With HSE06, we obtain for a (10-10)-oriented surface of Zn$_{6}$Pt$_{3}$Sr$_{2}$ (space group P-62m) (20.0 Å thick film) a density of electronic states g(E) within roughly 0.2 eV on either side of the Fermi level of 0.315 states/eV per atom. With HISS+SOC, we obtain for a freestanding sheet of ScSbSeTe$_{2}$ (space group C2/m) (1 monolayer) a VBM depth below vacuum of 5.7 eV.